Simulation summary

AlB$_7$P$_8$ in Imm2, #44, at 1 gigapascals
functional: optB88-vdW
calculated band gap: 0.00 eV

AgCoNiAl$_3$ in P3m1, #156
functional: DFT-PBE
volume: 13.4 Å³/atom

YScGaN$_3$ in P3m1, #156, in the unit cell of YScAlN$_3$
functional: DFT (LDA)
calculated smallest direct gap: 1.659 eV

rock-salt PbTe in Fm-3m
functional: DFT-PBEsol
calculated band gap: 0.65 eV
experimental value: band gap 0.31 eV (direct)